formula, case, method, isotropic part of the nitrogen-14 hyperfine tensor [MHz], ¹⁴N anisotropic hyperfine constant b (A∥ = a + 2b) [MHz], CQ(¹⁴N) [MHz], Voronoi spin population of the atom [electrons]
2H-AlN, "Ir_{Al}, charge -2, spin 1, about C3v symmetry, nucleus: N with 3 Al at 1.82 to 1.83 Å and 1 Ir at 2.25 Å, 2.25 Å from the atom with the most spin, mean of 3 alike", PBEsol on HSE06 geometries, 7.09, 2.25, 1.47, 0.106